Computed values

crystal; space group; system; method; remark; highest zone-center phonon [cm-1]
Ag₂Cu₃; C2/m, monoclinic; -; HSE06; without LO-TO splitting; 183
AsGa₄P₂Sb; P-4m2, tetragonal; -; PET-OMat-S (machine-learned potential); without LO-TO splitting; 336
InSnSe3; P-31m; -; LDA; without LO-TO splitting; 233
Ba₆Ca₂SrZn₃; Cmm2, orthorhombic; -1.5% biaxial strain in the (001) plane; r²SCAN; without LO-TO splitting; 147
AsGaNa; C2/m, monoclinic; -3% biaxial strain in the (001) plane; PET-OMat-S (machine-learned potential); without LO-TO splitting; 255
PrOF; P4/nmm; -; PBEsol; without LO-TO splitting; 444
KNa₂O₄Sb; I-42m, tetragonal; -; r²SCAN; without LO-TO splitting; 719
Hf₂PtTa₃; R-3m, rhombohedral; -; HSE06; without LO-TO splitting; 242
InYZr; I4mm, tetragonal; -; PBEsol; without LO-TO splitting; 176
stannite Ag₂CdSe₄Sn; -; -; PBEsol; without LO-TO splitting; 221
B₃Mo; R-3m, rhombohedral; -; PBEsol; without LO-TO splitting; 970
AgNiSb₂; P-3m1, trigonal; -; SevenNet-0 (machine-learned potential); without LO-TO splitting; 153